Simulation summary

BiNaO₄Ti in Pbcm, no. 57 | r2SCAN+rVV10 (remark: or more) | effective electron mass mn* in the direction of largest mass: 50 m0 | maximum eigenvalue of the hole effective-mass tensor: 50 m0
K2Bi2Ti3O10 in Aea2 | r2SCAN+rVV10 (remark: or more) | effective electron mass mn* in the direction of largest mass: 50 m0 | maximum eigenvalue of the hole effective-mass tensor: 50 m0
Ag₁₆Ge₈Hg₇PdS₃₂ in P1, no. 1 | DFT-r2SCAN (remark: or more) | effective electron mass mn* in the direction of largest mass: 50 m0
IrNbO₃₂Sr₁₆Ti₆ in P1̄, no. 2 | DFT-r2SCAN (remark: or more) | effective electron mass mn* in the direction of largest mass: 50 m0 | maximum eigenvalue of the hole effective-mass tensor: 50 m0
Mg₁₀Ni₅O₂₁Sc₄ in C2/m, no. 12 | a calculation of effective masses (r2SCAN on HSE06's structure, without spin-orbit coupling) (remark: or more) | effective electron mass mn* in the direction of largest mass: 50 m0 | maximum eigenvalue of the hole effective-mass tensor: 50 m0
Ba₉F₁₆H₂ in I4/mmm, no. 139 | r2SCAN+rVV10 (remark: or more) | effective electron mass mn* in the direction of largest mass: 50 m0 | maximum eigenvalue of the hole effective-mass tensor: 50 m0